Calculated properties

compound, space group, system, theory, remark, result
ordered W0.5Mo0.5S1.5Se0.5, "Cm, monoclinic", "freestanding sheet, 5 layers thick", optB86b-vdW, doubtful, work function 5.78 eV
FrTe, "Pbam, orthorhombic", "Sb_Te defect, sublattice concentration 1/16", mTASK, -, calculated widest gap near the Fermi level 1.076 eV; calculated gap between filled and empty levels 1.076 eV
LaBi2Sb2, Cmcm, -, GGA-PBEsol, -, density of states within about 0.2 eV of the Fermi level 0.505 states/eV per atom
CuPd2Hf(1 0 0) slab, "I4/mmm, tetragonal", 3.9 Å slab, HSE, -, work function 4.22 eV
In3Sc4YN8, "P2/m, monoclinic", "Lu_Sc defect (site 2 of 2), sublattice concentration 1/12", BEEF-vdW, -, calculated widest gap near the Fermi level 1.179 eV; calculated gap between filled and empty levels 1.179 eV
Rb2LiCdF6, Fm-3m, -, SevenNet-0 (machine-learned potential), -, longitudinal speed of sound in a polycrystal 3.667 km/s; transverse speed of sound in a polycrystal 1.786 km/s; elastic Debye temperature 236.8 K
AgRbBr3, "I4/m, tetragonal", -, HSE, -, density of states within about 0.4 eV of the Fermi level 0.189 states/eV per atom
Ni2Cu2Au5, "Imm2, orthorhombic", -, GGA-PBEsol, -, density of states within about 0.4 eV of the Fermi level 0.715 states/eV per atom; energy of mixing from Au5Cu4 and Au5Ni4 in the I4/mmm structure -4.504 meV/atom
Mg2Cd3S4Se, Imm2, -, r²SCAN, -, volume 24.9 Å³ per atom
ordered Mg0.4Cd0.6Se0.4Te0.6, "Imm2, orthorhombic", "V_Cd^0 defect (site 1 of 3), 30-atom supercell", GGA-PBEsol, "doubtful: the moment doesn't fit the electron count, so bands are partly filled on this k-mesh", net spin moment of the cell 0.767 μB; largest spin moment on one atom 0.128 μB
RaPo, Fm-3m, "(110) surface, 12.9 Å film", GGA-PBEsol, -, electron affinity 2.85 eV
Mo2V(0 0 1) slab, "P2_1/m, monoclinic", 14.9 Å slab, rMS-RPBEl, doubtful: it includes the strain energy of another functional's geometry, surface energy 2.97 J/m²
TaPdF6, -, "Cl_F defect (site 1 of 2) in a sheet, sublattice concentration 1/24", r²SCAN, -, substitution energy 1.85 eV
Al5Rh2Hf, "I4/mmm, tetragonal", -, GGA-PBEsol, -, density of states within about 0.2 eV of the Fermi level 0.446 states/eV per atom; shear modulus (Hill average) 85.63 GPa; Young's modulus (Hill average) 212.2 GPa; elastic constant C11 234.3 GPa; elastic constant C12 79.62 GPa; elastic constant C13 95.10 GPa
Ag5Cu, P-3m1, "Li substituting for Cu, 1 in 4", r2SCAN+rVV10, -, substitution energy -0.62 eV
Ga2TeS, P-3m1, "sheet, 4 layers", DFT-LDA, -, electron affinity 4.95 eV